[SCAN+rVV10] Y4ZnSe3 [I4/mmm, No. 139], neutral point defect V_Se (site 1 of 2), 32-atom cell, from the pure elements (remark: doubtful: it includes the strain energy of another functional's geometry): defect formation energy = 4.7 eV
[DFT-r2SCAN] Ni6AuCu2Sn3 [I4/mmm, No. 139], neutral point defect Sn_Cu, 24-atom cell, from the pure elements: defect formation energy = 0.9 eV